First-principles data

| Crystal | Symmetry | Method | Remark | Result |
|---|---|---|---|---|
| CsMo(SO4)2 | P-3 | r2SCAN+U | - | hole mass (in the ab plane) 12 m_e |
| Gd3Ni2Hg2 | Cmmm | r2SCAN meta-GGA | - | states at the Fermi level 0.62 per eV per atom |
| CaY5Mg6 | Immm | r2SCAN meta-GGA | - | resistivity times mean free path along worst axis 22.6 ×10⁻¹⁶ Ω m²; spin polarisation of current 1 % |
| Zr2PdGa | P4/mmm | r2SCAN meta-GGA | - | resistivity times mean free path along worst axis 14.3 ×10⁻¹⁶ Ω m² |
| NaAuBr4 | P2_1/c | r2SCAN+rVV10 shifted to the HSE06 gap | - | refractive index at long wavelengths 2.26; electronic permittivity 5.11; refractive index at 589 nm 2.67; birefringence at long wavelengths 0.372; birefringence at 589 nm 0.559; onset of direct absorption at 1 per μm 2.24 eV |
| monoclinic ErO(OH) | - | r2SCAN meta-GGA | 4f levels left out | theoretical band gap 4.71 eV |
| LaMg10Ag2 | Fmmm | r2SCAN meta-GGA | - | absorption of a small sphere in water (400 to 700 nm) 14 μm²/μm³; absorption of a small sphere in water (700 to 1350 nm) 3.3 μm²/μm³ |
| BaRh4Ge6 | I-42m | r2SCAN meta-GGA | - | reflectance (450 nm) 52 %; reflectance (550 nm) 53 %; reflectance (633 nm) 50 %; reflectance (650 nm) 49 % |
| Ca3NiZn | C2/m | r2SCAN meta-GGA | - | quadrupole coupling size (Zn) 3.31 MHz; highest NQR line (Zn) 0.881 MHz |
| Sr3AsP | P2_1/c | r2SCAN+rVV10 | - | energy above hull 30 meV/atom; cohesive energy 3.77 eV/atom; density 3.89 g/cm³ |
| Ag3Sc3TiTe8 | R-3m | r2SCAN+rVV10 | - | interband ε2 (3 eV) 12; interband ε2 (5 eV) 6.2 |
| V5Mo4Co | P4/mmm | r2SCAN meta-GGA | - | resistivity times mean free path along worst axis 14.1 ×10⁻¹⁶ Ω m²; spin polarisation of current -15 % |